Computed values

Task: estimate the DFT (r2SCAN) result for Pd12Cu6Ga (R-3).
Answer: mean atomic volume 13.9 Å3/atom